First-principles data

An O atom (bonded to 1 In, 2 Ga and 1 Zn at 1.92 to 2.25 Å) in amorphous InGaZnO$_4$ cooled from the melt at 3 K/ps (quenched structure 8, no defects) was studied in LAK on r2SCAN geometries (remark: such values missed their lab check; a learned potential made the glass), where its ¹⁷O C_Q equals -1.80 MHz.